Simulation summary

Q: What does r2SCAN+rVV10 give for Ag substituting for Pd in Be12Pd (space group I4/mmm) (1 in 4) (remark: doubtful: it includes the strain energy of another functional's geometry)?
A: The substitution energy E_sub is 2.35 eV.

Q: What does WC give for the (10-10) facet of Zr2V3Pt (space group P6_3/mmc) (slab thickness = 4.4 Å)?
A: The work function φ is 2.77 eV.